Crystal; Symmetry; System; Theory; Remark; Static dielectric constant; experiment
monoclinic BaCO3; P21/m; at 12 gigapascals; PBEsol; -; 9.2; BaCO3 (witherite, Pnma) at ambient pressure: static permittivity = 8.53 (at 1 MHz)
MoN2; P-6m2; -; r2SCAN; doubtful; 14.9; -